[r2SCAN] SrMg₃Cu₂ [P6/mmm, #191]: ΔEf = -0.03 eV per atom
[r2SCAN] Hf2Mn [P-3m1]: ΔEf = 0.09 eV per atom
[r²SCAN+rVV10] FeAuSb₆ [C2/m, #12]: ΔEf = 0.02 eV per atom
[r2SCAN] VFeCu [Cmcm, #63]: ΔEf = 0.05 eV per atom
[r2SCAN] CsAc2(IO6)(O2) [P2/m]: ΔEf = -2.00 eV per atom
[r2SCAN] TiTa₃B₈ [P6/mmm, #191]: ΔEf = -0.80 eV per atom
[r²SCAN+U] RuGd-1212 [P4/mmm, #123]: ΔEf = -2.19 eV per atom
[r²SCAN+rVV10] KNaRuBr₆ [P312, #149]: ΔEf = -0.99 eV per atom